First-principles data

Cs4SnPb3Br12 (space group I4/m) by mBEEF => reciprocal of the direction-averaged inverse hole effective mass 0.215 mₑ
InBiS (space group C2/m), 2D sheet, layer number N = 1 by r²SCAN+D3(BJ)+SOC => reciprocal of the direction-averaged inverse hole effective mass 0.207 mₑ
Sb4Se5S, 2D sheet by LDA => reciprocal of the direction-averaged inverse hole effective mass 0.591 mₑ
Ga2AlP2Sb (space group Imm2) by LDA (remark: doubtful) => reciprocal of the direction-averaged inverse hole effective mass 0.167 mₑ